First-principles data

crystal & space group & method & volume [Å³ per atom] \\
\hline
Ti$_{4}$FeAu$_{3}$ & No. 123 & SevenNet-0 (machine-learned potential) & 16.1 \\